Calculated properties

Compound  Symmetry  System  Functional  Ionization energy [eV]
(110)-oriented BaMgGe surface  P213, #198  15.3 Å thin film  GGA-PBEsol  2.59
(100)-oriented BaCuPS4 surface  I-4, #82  6.8 Å thin film  AM05  5.08
Li2O  P42/mnm  (001) surface, 4.6 Å film  optB88-vdW  5.06
(010)-oriented SrAg2GeS4 surface  Pmn21, #31  13.0 Å thin film  r2SCAN+rVV10  5.80
TlIO4  I41/a  (100) surface, 8.8 Å film  r2SCAN+SOC  7.24
(10-11)-oriented Hf2CN4 surface  P-3m1, #164  8.5 Å thin film  r²SCAN  5.77
(010)-oriented Bi2S2Se surface  Immm, #71  5.5 Å thin film  r²SCAN  5.51
(001)-oriented thallium carbonate surface  C2/m, #12  6.4 Å thin film  TM  5.34